First-principles data

crystal & system & theory & remark & Mg 2p3/2 binding energy (referenced to the vacuum level of the adsorbate-free surface, calibrated to one measured line) [eV] \\
\hline
pristine MgO (100) facet & surface Mg atom (bonded to 5 O, and to N of the adsorbate; level with the adsorbate-free surface's top heavy atom) beside intact adsorbed aniline, at a coverage of 0.71/nm² & HSE06 ΔSCF on r²SCAN+rVV10 geometries & its calibration, in a metal, may not carry over & 53.59 \\